Formula & Case & Method & Remark & Free-to-bound emission linewidth at 0 K (electron capture in charge state -3) [eV] \\
\hline
monoclinic hafnium dioxide & carbon at an interstitial site, total spin moment of 1 μB in the -3 charge state and 0 μB in the -4 charge state, with a metastable structure in the -3 charge state & DD-r2SCAN & one charge is never the lowest (negative U); the same atoms are lower as another defect; an unsure charge correction; such values missed their lab check & 0.52 \\